First-principles data

r2SCAN+rVV10 gives La2NiBi (100) [Pnma] (outermost layer Ni, subsurface La) a work function of 2.41 eV.

r2SCAN meta-GGA gives Ta4AlGeC2 (10-11) [P-6m2] (outermost layer half a layer of C, subsurface Al) a work function of 4.25 eV.

r2SCAN meta-GGA predicts that Hf3GaN (001) [Cmcm] (outermost layer Hf, subsurface N) has a work function of 3.54 eV.

r2SCAN meta-GGA gives tetragonal Nb5Ge3 (001) (outermost layer 2 Nb, subsurface Ge) a work function of 3.71 eV.

r2SCAN meta-GGA gives ScRh3Si7 (11-23) [R-3c] (outermost layer Sc, subsurface Si) a work function of 4.03 eV.

r2SCAN meta-GGA predicts that Y5Al2Sb (110) [I4/mcm] (outermost layer half a layer of Y, subsurface Y2Sb2) has a work function of 2.95 eV.

r2SCAN meta-GGA predicts that LaScNi2Ga2 (10-10) [P-3m1] (outermost layer half a layer of LaSc, subsurface NiGa) has a work function of 2.91 eV.

r2SCAN meta-GGA predicts that Tb2Co2I (0001) [P6_3/mmc] (outermost layer I, subsurface Tb) has a work function of 4.42 eV.